HSE06 run on SnAg2BeTe3S (space group P1, triclinic) finished: alloy formation enthalpy from the I-4 parent compounds BeAg2SnS4 and BeAg2SnTe4 = 17.88 meV atom⁻¹
PBEsol+D3(BJ) run on SnAg2BeTe2S2 (space group C2, monoclinic) (remark: doubtful: it includes the strain energy of another functional's geometry) finished: alloy formation enthalpy from the I-4 parent compounds BeAg2SnS4 and BeAg2SnTe4 = 31.40 meV atom⁻¹